DFT results

Q: What does PET-MAD-S 1.6 (machine-learned potential) give for SbBP2 (space group P3m1)?
A: The elastic tensor component C44 is 0.63 GPa.

Q: What does PET-OMat-S (machine-learned potential) give for HfFeCo3Ni3 (space group P4mm)?
A: The elastic tensor component C44 is 114.4 GPa, the νH is 0.302, the longitudinal acoustic velocity (polycrystalline average) is 5.226 km s⁻¹, the shear sound speed (polycrystalline) is 2.784 km s⁻¹ and the elastic Debye temperature θD is 405.1 K.